Computed values

compound; symmetry; system; functional; remark; result
CrGdTeO6; P-31c; -; r2SCAN+U; -; volume per atom 12.6 Å3/atom
AlYTeO6; P312; -; DFT-r2SCAN; -; "theoretical density 5.28 g/cm3; formation energy ΔE_cp relative to the most competing phases -11 meV atom⁻¹; atomization energy per atom 5.60 eV/atom"
PdAs2O6; P-31m; Li interstitial (Li_i); DFT-r2SCAN; -; "Li–host binding energy for a single guest atom 1.77 eV; voltage for inserting one lithium atom 1.77 V; volume change on inserting one Li atom 11.3 Å^3; ΔM_tot of the cell on adding one Li atom 0.83 Bohr magnetons"
purpurite (MnPO4); -; -; r2SCAN+U; -; ΔH_f -2.33 eV/atom
TaCoB (tantalum cobalt boride); Pmmn; -; r2SCAN+rVV10; -; "theoretical density 12.88 g/cm3; formation energy ΔE_cp relative to the most competing phases 8 meV atom⁻¹; atomization energy per atom 7.16 eV/atom; density of states at the Fermi level 0.29 per eV per atom"
CdBeGe2P4; I-42m; -; DFT-r2SCAN; -; "theoretical density 4.10 g/cm3; formation energy ΔE_cp relative to the most competing phases 55 meV atom⁻¹; atomization energy per atom 3.47 eV/atom"
ZrFe15P64 (zirconium iron phosphide); C2; -; DFT-r2SCAN; -; "maximum magnetic moment on an individual atom 0.39 Bohr magnetons; J_s 0.00 T; energy advantage of parallel spin alignment over the best alternative arrangement -3.1 meV per magnetic atom"
Ca2GaSnN (calcium gallium tin nitride); P2_1/m; (011) surface plane; DFT-r2SCAN; -; surface formation energy 0.63 J m⁻²
ordered Hf0.8Zr0.2N (001); I4/m; -; DFT-r2SCAN; -; non-dissociative NH3 adsorption energy with the r2SCAN functional -1.02 eV
Mg2ZnP2; P3m1; -; DFT-r2SCAN; -; total magnetic moment per atom 0.00 μ_B/atom
Zn5Al2S8; I-4m2; -; r2SCAN+rVV10; -; volume per atom 19.8 Å3/atom
InAl4Sb5; I-4; -; DFT-r2SCAN; -; ΔH_f -0.27 eV/atom
intermetallic V2Os3Al; P-3m1; -; DFT-r2SCAN; the magnetic order is undecided; total magnetic moment per atom 0.06 μ_B/atom
Hf2Rh3In2; R3m; (01-15) surface; DFT-r2SCAN; -; surface formation energy 1.73 J m⁻²
CaHf(BO3)2; R-3; (10-14) surface; DFT-r2SCAN; -; surface formation energy 0.98 J m⁻²
Ca4GeN4; P21/c; -; DFT-HSE06; -; "calculated minimum direct band gap 2.46 eV; calculated energy gap including spin-orbit interaction 2.46 eV"